LAK + Boltzmann transport with a constant mean free path predicts that the barium bismuth antimonide Ba2BiSb2 in Immm (r2SCAN-optimized geometry with lattice parameters a < b < c) (remark: not checked against measurements; without dispersion, so weakly bound layers or chains may lie too far apart) has a transverse orbital magnetoresistance Δρ/ρ at Bλ = 100 T nm (averaged over three axes) of 2.3 %, a transverse orbital magnetoresistance Δρ/ρ at Bλ = 1000 T nm (averaged over three axes) of 50 %, a longitudinal orbital magnetoresistance Δρ/ρ at Bℓ = 100 T nm, averaged over three axes of 1.3 % and a longitudinal orbital magnetoresistance Δρ/ρ at Bℓ = 1000 T nm, averaged over three axes of 28 %. harmonic transition-state theory on r2SCAN+rVV10//rev-vdW-DF2 predicts that the reaction chd* → cyclo[CH2CHCHCHCHCH]* + H* on Ir(111) precovered with 11.6 F per nm² (1.03 nm² cell, chd: 1,3-cyclohexadiene) (remark: the same calculation in rev-vdW-DF2 missed its lab check on clean surfaces' barriers; any barrier to entering the layer is left out; may be too fast, as any rise to the separated fragments isn't counted) has a log10(reaction probability per collision from the gas) at 300 °C, site blocking by the layer ignored of 0.0.